{"formula": "Ti2CoIr3", "sg": "R-3m, #166", "xc": "AM05", "ΔEf [eV atom⁻¹]": -0.43}